Crystal & System & Method & Remark & min. C-H bond distance [Å] & Maximum C–H bond length [Å] & Carbon–oxygen bond length [Å] & Height relative to the topmost heavy atom of the surface before adsorption [Å] \\
\hline
pristine TiN (100) facet & C atom (in CH3O; bonded to 3 H and O) of the adsorbed product of the step MeOH → OMe* + H* (MeOH dissociates at a bond to H), adsorption density 0.86 nm⁻² & r2SCAN+rVV10 & the program warned about the relaxation's electronic state; the product may have lower forms & 1.09 & 1.10 & 1.39 & 2.9 \\
bare wurtzite ZnO(10-10) & C atom (bonded to 3 H and O) of intact adsorbed MeOH, coverage 0.75 per nm² & r2SCAN+rVV10 & - & 1.09 & 1.10 & 1.44 & 2.4 \\